Simulation summary

Calculations on LaScO3 (P-6m2, No. 187) with MACE-MPA-0 (machine-learned potential) yield a bulk modulus of 111 GPa.

With HSE06+D3(BJ), we obtain for InGa3Se4 (Pmm2, No. 25) a calculated widest DOS gap near the Fermi level E_F of 1.177 eV and a calculated energy of the lowest unoccupied state relative to the highest occupied state of 1.177 eV.

With LDA, we obtain for the (11-20) surface of MgVN2 (R-3m) (7.2 Å film) an electronic DOS in a window of about ±0.2 eV centered on the Fermi energy of 0.404 states/eV per atom, a spin polarization P close to the Fermi level of 26.76 % and a maximum atom-resolved spin moment of 0.322 μB.

Calculations on PdBiAs (P2_13, No. 198) with PBEsol yield a bulk modulus of 103 GPa.

With PBEsol, we obtain for a slab cut parallel to the (10-10) plane of Ta2W9Mo (approximately 8 Å thick, {211} in cubic notation, with cobalt replacing the outermost tungsten) a nearest-neighbor distance averaged over all atoms of 2.477 Å, a thickness between the outermost atoms of 6.129 Å and a nearest-neighbour separation between a substitutional atom and the host film of 2.337 Å.

With MACE-MPA-0 (machine-learned potential), we obtain for SrLaCu2Sb2(11-20) surface (P-3m1, No. 164) (t_film = 8.8 Å) an E_surf of 0.80 J m-2.

With HSE06, we obtain for the Au_Zn^{0} defect in SrAuZn2Ga (I4mm, No. 107) (supercell size: 25 atoms, reference: pure elements) (remark: doubtful: it includes the strain energy of another functional's geometry) a defect formation enthalpy ΔH_f of -0.25 eV.

Calculations on MgAg2SiTe4 (I-42m) with PBEsol yield an electron effective mass m* of 0.09 m0.

Calculations on HfZrTi2O8 (P2, No. 3) with PBEsol yield a cell volume per atom of 10.4 Å^3/atom.

With r2SCAN+D3(BJ)-ATM+SOC, we obtain for Na2InGaSe4(100) surface (I-4, No. 82) (t_film = 16.8 Å) (remark: doubtful: it includes the strain energy of another functional's geometry) an E_surf of 0.55 J m-2.

Calculations on the Pb_Bi defect in Ca2BiSbO6 (R3, No. 146) (sublattice concentration 1/4) with r2SCAN yield a total spin moment m_s of the cell of 1 μB and a maximum atom-resolved spin moment of 0.170 μB.

With PBEsol, we obtain for ZnSiO3 (Ibam, No. 72) a calculated widest DOS gap near the Fermi level E_F of 3.454 eV and a calculated energy of the lowest unoccupied state relative to the highest occupied state of 3.454 eV.